Simulation summary

## hexagonal ZrNbRuC in P$\bar{6}$m2, (11$\bar{2}$0)-oriented surface, film thickness 4.7 Å
r²SCAN results
surface energy: 2.36 J/m2

## orthorhombic Mg$_4$La$_2$PtCu in Amm2, (010)-oriented surface, film thickness 10.8 Å
GGA-PBEsol results
work function: 3.29 eV

## TaCoNiSi3 in R3m
r2SCAN+SOC results
density of states within about 0.4 eV of the Fermi level: 0.216 states/eV per atom

## Ag5Al3 in C2/m, (100) surface, 9.2 Å film
EAM (force field) results
surface energy: 1.09 J/m2

## V2Mo in I4/mmm, (110) surface, 8.5 Å film
DFT-LDA results
remark: doubtful: it includes the strain energy of another functional's geometry
surface energy: 2.98 J/m2

## Bi$_3$InSb$_2$Te$_9$, nanosheet
HSE results
remark: doubtful
ionization energy: 5.47 eV

## triclinic MoO$_3$ in P1
r²SCAN results
lattice constant a: 5.334 Å
lattice constant b: 5.343 Å
lattice constant c: 7.829 Å

## tetragonal AuCu$_2$AlS$_4$ in I$\bar{4}$2m, Zn-for-Al substitution (Zn$_\text{Al}$), substitution level 1/4
SOGGA results
density of states within about 0.4 eV of the Fermi level: 0.613 states/eV per atom

## monoclinic Ca$_2$Pd$_2$In$_3$ in C2/m
r²SCAN results
density of states within about 0.2 eV of the Fermi level: 0.405 states/eV per atom

## orthorhombic Ba$_3$Cu$_2$O$_5$ in Immm
HSE results
theoretical band gap: 0.00 eV

## MgCd3Te4 in Pm-3m
GGA-PBEsol results
volume: 26.8 Å³/atom

## hexagonal BaGaBO$_3$F$_2$ in P6$_3$/m, Cd-for-Ga substitution (Cd$_\text{Ga}$), substitution level 1/6
HSE results
theoretical widest gap near the Fermi level: 5.766 eV
theoretical gap between filled and empty levels: 0.000 eV
net spin moment of the cell: 1 μB
largest spin moment on one atom: 0.205 μB